Calculated properties

## PdPt₃O₂Cl₄ in #12
BLYP results
remark: doubtful: it includes the strain energy of another functional's geometry
formation energy referenced to the I41/amd phases of Pd₂OCl₂ and Pt₂OCl₂: -4.744 meV per atom